Simulation summary

harmonic transition-state theory on optB88-vdW//rev-vdW-DF2 gives the reaction Ru(chd)(CO)3* + O* → Ru(cyclo[CH2CHCHCHCHCH])(CO)3* + OH* on Ru(10-15) precovered with 5.9 O per nm² (1.69 nm² cell, chd: 1,3-cyclohexadiene) (remark: the same calculation in rev-vdW-DF2 missed its lab check on clean surfaces' barriers; a ligand is bound by another atom than usual; the layer rearranges into a higher form than its reference, and a lower one may exist; an adsorbed state may be short-lived; the search may have missed a lower arrangement of the layer; may be too fast, as any rise to the separated fragments isn't counted) a log10 of the forward reaction rate per site in s⁻¹ at unit coverages and 200 °C of -0.8, a log10 of the forward reaction rate per site in s⁻¹ at unit coverages and 300 °C of 1.6 and a log10 of the forward reaction rate per site in s⁻¹ at unit coverages and 400 °C of 3.3. harmonic transition-state theory on rev-vdW-DF2 gives the elementary step hfac* + N2H4* → H(hfac)* + NH2NH* over Ir(100) (Hhfac: hexafluoroacetylacetone (enol), hfac: hexafluoroacetylacetonate) (remark: this method missed its lab check on barriers) a log10 of the forward reaction rate per site in s⁻¹ at unit coverages and 200 °C of 9.9, a log10 of the forward reaction rate per site in s⁻¹ at unit coverages and 300 °C of 10.3, a log10 of the forward reaction rate per site in s⁻¹ at unit coverages and 400 °C of 10.6 and a log10 of the backward rate constant in site⁻¹ s⁻¹ at 300 °C and unit coverages of 8.6. harmonic transition-state theory on r2SCAN+rVV10//rev-vdW-DF2 predicts that the reaction SiH4* → SiH3* + H* on Co/Si-terminated CoSi(100) precovered with 3.4 CO per nm² (1.17 nm² cell) (remark: the same calculation in rev-vdW-DF2 missed its lab check on clean surfaces' barriers; it may split as it lands; the slab's lower magnetic state isn't used) has a log10 of the rate constant of the forward reaction in s⁻¹ at 200 °C of 11.1, a log10 of the rate constant of the forward reaction in s⁻¹ at 300 °C of 11.5 and a log10 of the rate constant of the forward reaction in s⁻¹ at 400 °C of 11.8. harmonic transition-state theory on RPBE//rev-vdW-DF2 gives the reaction BHCl* → BCl* + H* on Rh(100) (remark: the saddle is mainly another motion than the bond's breaking) a log10 of the rate constant of the forward reaction in s⁻¹ at 200 °C of 11.8, a log10 of the rate constant of the forward reaction in s⁻¹ at 300 °C of 12.0, a log10 of the rate constant of the forward reaction in s⁻¹ at 400 °C of 12.2 and a log10 of the backward rate constant in site⁻¹ s⁻¹ at 300 °C and unit coverages of 1.5. harmonic transition-state theory on optB88-vdW//rev-vdW-DF2 gives the surface reaction cyclo[CH(SiI2)CHCHCHCH]* → (Cp)* + SiI2* on ZrSi2(021) (Si-terminated, lattice axes ordered c < a < b) (remark: the same calculation in rev-vdW-DF2 missed its lab check on barriers; the barrier may be far too high, as the top wasn't joined to the reactant; no saddle, as the path falls straight to the products) a log10 of the rate constant of the forward reaction in s⁻¹ at 200 °C of 11.2, a log10 of the rate constant of the forward reaction in s⁻¹ at 300 °C of 11.7, a log10 of the rate constant of the forward reaction in s⁻¹ at 400 °C of 12.1 and a log10 of the backward rate constant in site⁻¹ s⁻¹ at 300 °C and unit coverages of 6.5. harmonic transition-state theory on RPBE//rev-vdW-DF2 gives the reaction Al(N(CH3)2)3* → Al(N(CH3)2)2* + N(CH3)2* on Al-terminated θ-CuAl2(001) precovered with 2.2 hfac per nm² (1.83 nm² cell, hfac: hexafluoroacetylacetonate) (remark: the surface itself rearranges; the layer rearranges into a higher form than its reference, and a lower one may exist; the layer has a lower arrangement that the search missed; the search may have missed a lower arrangement of the layer; may be too fast, as any rise to the separated fragments isn't counted; the reactant is unbound in this method, so this means little) a log10 of the rate constant of the forward reaction in s⁻¹ at 200 °C of -6.6, a log10 of the rate constant of the forward reaction in s⁻¹ at 300 °C of -3.3 and a log10 of the rate constant of the forward reaction in s⁻¹ at 400 °C of -1.0. harmonic transition-state theory on optB88-vdW//rev-vdW-DF2 predicts that the reaction HCOOH* → HCOO* + H* on Mo(110) precovered with 2.3 acac per nm² (1.75 nm² cell, acac: acetylacetonate) (remark: the same calculation in rev-vdW-DF2 missed its lab check on clean surfaces' barriers; the layer has a lower arrangement that the search missed) has a log10 of the rate constant of the forward reaction in s⁻¹ at 200 °C of 8.1, a log10 of the rate constant of the forward reaction in s⁻¹ at 300 °C of 9.0, a log10 of the rate constant of the forward reaction in s⁻¹ at 400 °C of 9.6 and a log10 of the backward rate constant in site⁻¹ s⁻¹ at 300 °C and unit coverages of 0.6. harmonic transition-state theory on rev-vdW-DF2 predicts that the reaction RuCl2(CO)3* → RuCl(CO)3* + Cl* on Al-terminated RuAl(100) precovered with 5.6 CH3 per nm² (1.07 nm² cell) (remark: this method missed its lab check on clean surfaces' barriers; the layer rearranges into a higher form than its reference, and a lower one may exist; may be too fast, as any rise to the separated fragments isn't counted) has a log10 of the rate constant of the forward reaction in s⁻¹ at 200 °C of 7.5, a log10 of the rate constant of the forward reaction in s⁻¹ at 300 °C of 8.4 and a log10 of the rate constant of the forward reaction in s⁻¹ at 400 °C of 9.0. harmonic transition-state theory on optB88-vdW//rev-vdW-DF2 gives the reaction Ni(CH3NC(CH3)NCH2)* → Ni* + CH3NC(CH3)NCH2* on Ni/Si-terminated NiSi(010) (axes b < a < c) (remark: the same calculation in rev-vdW-DF2 missed its lab check on barriers; the barrier may be far too high, as the top wasn't joined to the reactant; no saddle, as the path falls straight to the products) a log10 of the rate constant of the forward reaction in s⁻¹ at 200 °C of 8.0, a log10 of the rate constant of the forward reaction in s⁻¹ at 300 °C of 8.6, a log10 of the rate constant of the forward reaction in s⁻¹ at 400 °C of 9.1 and a log10 of the backward rate constant in site⁻¹ s⁻¹ at 300 °C and unit coverages of 8.7.